otherwise H-passivated Ge(001)-2×1 surface, reaction GeH4(g) → GeH3* + H* (dissociative adsorption) at the two atoms of one dimer (bare Ge and bare Ge), cell cross-section 2.56 nm² parallel to the surface by r2SCAN+rVV10 (remark: this method missed its lab check on barriers) => activation barrier (from the adsorbed state) 0.59 eV, transition-state energy (relative to the separated reactants) 0.22 eV, reverse barrier 2.06 eV, overall barrier (largest rise from any state to a later one) 0.59 eV
Si(100)-p(2×2) with tilted dimers and no adsorbates, reaction HfCl3* → HfCl2* + Cl* (further dissociation; following HfCl4 → HfCl3* + Cl*; the grafted Hf is bonded to two Si of the surface), cell cross-section 1.18 nm² parallel to the surface by r2SCAN+rVV10 (remark: not checked against measurements; no saddle was found) => activation barrier (from the start of the path) 0.00 eV
α-cristobalite SiO2(101) terminated by 4.9 non-geminal single silanol groups per nm², reaction O-HfCl(OH)2* + H2O → O-Hf(OH)3* + HCl (co-reactant's ligand exchange; following O-H* + HfCl4 → O-HfCl3* + HCl and then O-HfCl3* + H2O → O-HfCl2(OH)* + HCl and then O-HfCl2(OH)* + H2O → O-HfCl(OH)2* + HCl; the grafted Hf is bonded to one O and one OH of the surface), cell cross-section 1.63 nm² parallel to the surface by r2SCAN+rVV10 (remark: this method missed its lab check on barriers; the saddle may be that of another motion) => activation barrier (from the adsorbed state) 0.89 eV, transition-state energy (relative to the separated reactants) 0.07 eV, reverse barrier (from the adsorbed products) 0.09 eV, overall barrier (largest rise from any state to a later one, desorption included) 1.21 eV
non-crystalline TiO2 with 4.1 surface OH groups per square nanometer, reaction C5H13O3Si* + H2O → C5H14O3Si + OH* at a full inhibitor layer of trimethoxy(propyl)silane (bound by Si(nPr)(OMe)3 + H* → SiC5H13O2* + CH4O; 2.0 per nm²), cell footprint 1.46 nm² by optB88-vdW//r2SCAN+rVV10 (remark: r2SCAN+rVV10 missed its lab check on layers' densities and losses; one patch of a glass that a learned potential made; the reference surface relaxed to a lower form) => activation barrier (from the adsorbed state) 1.26 eV, transition-state energy (relative to the separated reactants) 0.42 eV, reaction energy (from the separated reactants to the adsorbed products) 0.16 eV, reaction energy (from the separated reactants to the separated products) 1.53 eV, desorption energy of the gaseous product 1.38 eV
clean molybdenum (110) surface, reaction Si(nBu)(OH)3 → Si(nBu)(OH)2* + OH* (Si(nBu)(OH)3 = butyltrihydroxysilane), cell footprint 1.12 nm² by RPBE//r2SCAN+rVV10 (remark: r2SCAN+rVV10 missed its lab check on barriers) => activation barrier (from the adsorbed state) 0.14 eV, transition-state energy (relative to the separated reactants) 0.20 eV
monoclinic HfO2(001) after amination to coverages of 3.8 nm⁻² bridging NH2 and 3.8 nm⁻² bridging OH, reaction NH2* + BuSH → SBu* + NH3 (BuSH = butanethiol), cell footprint 1.06 nm² by HSE06-D3(BJ)//r2SCAN+rVV10 (remark: r2SCAN+rVV10 missed its lab check on barriers; the slab has a lower form) => activation barrier (from the adsorbed state) 0.50 eV, transition-state energy (relative to the separated reactants) -0.46 eV
otherwise clean 2×1-reconstructed Ge(001) with the first atom's dimer partner replaced by one B atom, reaction H* + H* → H2(g) (recombinative desorption) at neighbouring atoms of two dimers in one row (Ge-H and Ge-H), cell cross-section 2.56 nm² parallel to the surface by HSE06-D3(BJ)//r2SCAN+rVV10 (remark: r2SCAN+rVV10 missed its lab check on barriers) => activation barrier 1.69 eV, reverse barrier (from the adsorbed products) 0.68 eV
β-ZrF4(100) with one added ZrF4 unit, ligand transfer F* + HCl → Cl* + HF, which hands Cl to the added Zr atom (originally bonded to 6 F), 1.54 nm² cell by rev-vdW-DF2//r2SCAN+rVV10 (remark: r2SCAN+rVV10 missed its lab check on barriers; the saddle may be that of another motion) => activation barrier (from the adsorbed state) 0.13 eV, transition-state energy (relative to the separated reactants) -0.34 eV, reverse barrier (from the adsorbed products) 0.23 eV, overall barrier (largest rise from any state to a later one, desorption included) 0.94 eV
TiN(100) (clean surface), reaction Mo(PhEt)2 → Mo(PhEt)* + PhEt* (Mo(PhEt)2 = bis(ethylbenzene)molybdenum) at a full inhibitor layer of bis(dimethylamino)dimethylsilane (bound by SiMe2(NMe2)2 → SiC4H12N* + C2H6N*; 1.1 per nm²), cell footprint 1.78 nm² by r2SCAN+rVV10 (remark: not checked against measurements; from a constrained structure, not a true saddle) => activation barrier (from the adsorbed state) 4.56 eV
hydroxylated m-ZrO2(-111) slab carrying 4.5 bridging OH per nm², reaction Mo(MeCp)(CO)2(NO) → Mo(MeCp)(CO)(NO)* + CO (Mo(MeCp)(CO)2(NO) = dicarbonyl(methylcyclopentadienyl)(nitrosyl)molybdenum), cell footprint 1.33 nm² by ωB97M-V//r2SCAN+rVV10 (remark: r2SCAN+rVV10 missed its lab check on barriers; a lower path may exist) => activation barrier (from the adsorbed state) 0.84 eV, transition-state energy (relative to the separated reactants) -0.34 eV
β-Si3N4(0001) slab with coverages of 6.0 nm⁻² for Si-H and 6.0 nm⁻² for NH, reaction aniline → NHPh* + H* (by N-H scission, opening one of the surface's Si-N bonds), cell footprint 1.50 nm² by ωB97M-V//r2SCAN+rVV10 (remark: r2SCAN+rVV10 missed its lab check on barriers) => activation barrier (from the adsorbed state) 2.13 eV, transition-state energy (relative to the separated reactants) 1.43 eV
clean Si(001)-2×1 at an in-plane strain of +3.0%, reaction Sn (second layer) + Si (top layer) → Sn (top layer) + Si (second layer) (direct exchange between the top two layers; the two bonded atoms swap places directly, with no adatom or vacancy to help), cell cross-section 2.51 nm² parallel to the surface by HSE06-D3(BJ)//r2SCAN+rVV10 (remark: not checked against measurements) => activation barrier 1.48 eV, reverse barrier 1.86 eV
adsorbate-free Ru(0001), reaction AlMe2(OiPr) → AlMe(OiPr)* + Me* (dissociative adsorption), cell cross-section 1.01 nm² parallel to the surface by r2SCAN+rVV10 (remark: this method missed its lab check on barriers; no saddle was found) => activation barrier (from the start of the path) 0.00 eV
hydrogen-covered Si(001)-(2×1) surface, apart from the reaction site, with one antimony atom directly underneath that site, reaction Cl* + H* → HCl(g) (recombinative desorption) at neighbouring atoms of two dimers in one row (Si-Cl and Si-H), cell cross-section 2.36 nm² parallel to the surface by RPBE//r2SCAN+rVV10 (remark: r2SCAN+rVV10 missed its lab check on barriers) => activation barrier 1.88 eV, reverse barrier (from the adsorbed products) 0.04 eV
amorphous Al2O3 with 7.2 OH per nm², reaction AsH3 → AsH2* + H* (with the H going to the surface's O), 1.11 nm² cell by r2SCAN+rVV10 (remark: this method missed its lab check on barriers; a lower path may exist; one patch of a glass that a learned potential made; the slab has a lower form) => activation barrier (from the adsorbed state) 1.29 eV, transition-state energy (relative to the separated reactants) 0.88 eV
clean platinum (111) surface, reaction MoCl5 → MoCl4* + Cl* at a full inhibitor layer of bis(dimethylamino)dimethylsilane (bound by SiMe2(NMe2)2 → SiC6H17N2* + ½ H2; 1.2 per nm²), less one molecule per cell,, cell footprint 1.67 nm² by optB88-vdW//r2SCAN+rVV10 (remark: not checked against measurements; its electronic state is in doubt) => activation barrier (from the adsorbed state) 0.19 eV
a-SiO2 with OH:Si = 1:6 (Si36O75H6 cell), reaction Si-OH + H2O → Si-OH + H2O of one molecule with one Si-OH bond, one representative site: d(Si–O) = 1.6 Å, ∠Si–O–H = 126°, attacked Si neighbors 4 O, leaving O neighbors 1 H + 1 Si by r2SCAN on r2SCAN+rVV10 geometries (remark: barely checked against measurements; the glass is a bond-switching model; other bonds change too; probably about 0.2 eV too low, to judge by coupled cluster on molecules; includes the molecule's move from another atom, where it may react more easily) => activation barrier (from the molecule's lowest state beside the bond) 0.83 eV
hydroxylated bixbyite In2O3(111), with 3.4 bridging OH per nm², reaction O-H* + O-GaMe2* → (O)2GaMe* + CH4 (later ligand exchange; following O-H* + GaMe3 → O-GaMe2* + CH4; the grafted Ga is bonded to one O and one OH of the surface), 1.78 nm² cell by rev-vdW-DF2//r2SCAN+rVV10 (remark: r2SCAN+rVV10 missed its lab check on barriers; a lower path may exist; may be largely strain) => activation barrier 1.38 eV, reverse barrier (from the adsorbed products) 0.65 eV
Cu2O(100) with 5.6 bridging OH/nm² (model of native copper oxide), reaction Hf(NEtMe)4 → Hf(NEtMe)3* + NEtMe* (with further changes of bonds; Hf(NEtMe)4 = tetrakis(ethylmethylamido)hafnium), cell footprint 1.43 nm² by optB88-vdW//r2SCAN+rVV10 (remark: r2SCAN+rVV10 missed its lab check on barriers; a higher saddle may lie on the way; an unconfirmed saddle) => activation barrier (from the adsorbed state) 0.51 eV, transition-state energy (relative to the separated reactants) -1.00 eV
2×1-reconstructed Si0.5Ge0.5(100) surface, one Cl per dimer atom, etch step (*Ge)GeCl3 → *GeCl + GeCl2(g) (GeCl2 leaving; once the site has reacted with 2 Cl2), starting bonds around one Ge of the site, in Å: r(Ge–Cl) = 2.17, 2.17 and 2.18, r(Ge–Ge) = 2.57, lateral cell area 1.22 nm² by r2SCAN+rVV10 (remark: this method missed its lab check on barriers; a lower path may exist; includes the strain of a crowded layer; one random arrangement of the alloy) => activation barrier 0.46 eV, reverse barrier (from the adsorbed products) 0.67 eV, overall barrier (largest rise from any state to a later one, desorption included) 0.48 eV
amorphous HfSiO4, reaction Hf-O + H2O → Hf-OH + H-O of one molecule with one Hf-O bond, at one 2.24 Å bond picked as typical, with the attacked Hf bonded to 6 O, and the leaving O to 1 Si and 2 Hf at angles of 104° and 127° to the bond by r2SCAN+rVV10 (remark: barely checked against measurements; a learned potential made the glass; other bonds change too; probably about 0.2 eV too low, to judge by coupled cluster on molecules; the search is unsure in glasses with a metal; includes the molecule's move from another atom, where it may react more easily; the attacked bond doesn't fully break) => activation barrier (from the molecule's lowest state beside the bond) 1.14 eV
adsorbate-free AlAs(110), reaction SiH4(g) → SiH3* + H* (dissociative adsorption; SiH3 goes to the As atom and H to the Al atom) at two bonded surface atoms (bare Al and bare As), calculated in a cell of 1.36 square nanometers by rev-vdW-DF2//r2SCAN+rVV10 (remark: r2SCAN+rVV10 missed its lab check on barriers) => activation barrier (from the adsorbed state) 0.79 eV, transition-state energy (relative to the separated reactants) 0.39 eV, reverse barrier 1.07 eV, overall barrier (largest rise from any state to a later one) 0.79 eV
4H-SiC(000-1) with H on all other sites, reaction SiCl2(g) + CH3* → CH2(SiHCl2)* (insertion in a surface bond) at a surface C atom, adjacent C-H group, surface supercell of 0.98 nm² by r2SCAN+rVV10 (remark: not checked against measurements) => activation barrier (from the adsorbed state) 1.76 eV, transition-state energy (relative to the separated reactants) 1.40 eV, reverse barrier 3.04 eV, overall barrier (largest rise from any state to a later one) 1.76 eV
fluorinated wurtzite ZnO(10-10) with 11.9 F/nm², ligand transfer F* + AlCl(CH3)2 → Cl* + AlF(CH3)2, which hands Cl to a top Zn atom (originally bonded to 4 F and 1 O), simulation cell with a 1.34 nm² cross-section parallel to the surface by RPBE//r2SCAN+rVV10 (remark: r2SCAN+rVV10 missed its lab check on barriers; a higher saddle may lie on the way; a lower path may exist; the surface is metastable, as it has a lower form) => activation barrier (from the adsorbed state) 0.38 eV, transition-state energy (relative to the separated reactants) -0.20 eV, reverse barrier (from the adsorbed products) 0.75 eV, overall barrier (largest rise from any state to a later one, desorption included) 0.38 eV
clean copper (111) surface, reaction SiMe2(tBu)(NMe2) → C8H20NSi* + H* (by C-H scission; SiMe2(tBu)(NMe2) = (tert-butyl)(dimethylamino)dimethylsilane), cell footprint 0.88 nm² by RPBE//r2SCAN+rVV10 (remark: r2SCAN+rVV10 missed its lab check on barriers) => activation barrier (from the adsorbed state) 1.08 eV, transition-state energy (relative to the separated reactants) 1.55 eV
W(110), with half a layer of O in threefold hollows (2×1), reaction aniline → NHPh* + H* (by N-H scission, on the surface's metal atoms), 1.13 nm² cell by RPBE//r2SCAN+rVV10 (remark: r2SCAN+rVV10 missed its lab check on barriers) => activation barrier (from the adsorbed state) 1.26 eV, transition-state energy (relative to the separated reactants) 1.32 eV
amorphous Si2N2O with 1.7 NH2, 3.4 OH and 3.4 NH per nm², reaction N-H* + Hf(NMe2)4 → N-Hf(NMe2)3* + HNMe2 (Hf(NMe2)4 = tetrakis(dimethylamido)hafnium), 1.18 nm² cell by HSE06-D3(BJ)//r2SCAN+rVV10 (remark: r2SCAN+rVV10 missed its lab check on barriers; crowded by its periodic images; its edge-sharing tetrahedra may be unusually reactive; one patch of a glass that a learned potential made; the adsorbed molecule has a nearly broken bond; the saddle may be that of another motion; the slab has a lower form) => activation barrier (from the adsorbed state) 0.35 eV
amorphous Zr2Al2O7, reaction Zr-O + H2O → Zr-OH + H-O of one molecule with one Zr-O bond, at one 2.18 Å bond picked for a low transition state, with the attacked Zr bonded to 6 O, and the leaving O to 3 Zr at angles of 104° and 133° to the bond by rev-vdW-DF2 on r2SCAN+rVV10 geometries (remark: barely checked against measurements; a learned potential made the glass; other bonds change too; probably about 0.2 eV too low, to judge by coupled cluster on molecules; the search is unsure in glasses with a metal; includes the molecule's move from another atom, where it may react more easily; next to no barrier is left with zero-point energy; the attacked bond doesn't fully break; a higher saddle may lie on the way) => activation barrier (from the molecule's lowest state beside the bond) 0.01 eV
Ir(111) with a terrace O density of 8.8 per nm², etch step *IrO + *O → IrO2(g) (the Ir is an adatom, and takes O from the terrace), simulation cell with a 1.02 nm² cross-section parallel to the surface by rev-vdW-DF2//r2SCAN+rVV10 (remark: not checked against measurements; a higher saddle may lie on the way) => activation barrier 0.23 eV
amorphous phase of MgAl2O4, reaction Mg-O + H2O → Mg-OH + H-O of one molecule with one Mg-O bond, at one typical 2.08 Å bond of the attacked MgO5 unit, leaving-group O attached to 1 Al and 3 Mg, its other bonds at 89°, 109° and 128° to this one by PBE0-D3(BJ) on r2SCAN+rVV10 geometries (remark: barely checked against measurements; a learned potential made the glass; other bonds change too; probably about 0.2 eV too low, to judge by coupled cluster on molecules; the search is unsure in glasses with a metal; includes the molecule's move from another atom, where it may react more easily) => activation barrier (from the molecule's lowest state beside the bond) 0.81 eV
Rh(111) with a terrace F density of 4.0 per nm², etch step *RhF + *F → RhF2(g) (the Rh is an adatom, and takes F from the terrace), simulation cell with a 0.99 nm² cross-section parallel to the surface by r2SCAN+rVV10 (remark: not checked against measurements; its electronic state is in doubt; r2SCAN+rVV10's magnetism here may be an artefact; the saddle may be that of another motion) => activation barrier 0.23 eV
otherwise clean Si(001)-2×1 with one P atom substituted at the nearest equivalent top-layer site that is not bonded to the site, reaction SiH3* → SiH2* + H* (decomposition of an adsorbed fragment; the group's H moves to a surface Si atom that is three or more bonds from its site, and its Si atom bonds to a surface Si atom that is two bonds from its site) at the two atoms of one dimer (Si-SiH3 and Si-H), cell cross-section 2.36 nm² parallel to the surface by r2SCAN+rVV10 (remark: this method missed its lab check on barriers; a bare dimer is flat rather than buckled in some state) => activation barrier 0.92 eV, reverse barrier 1.60 eV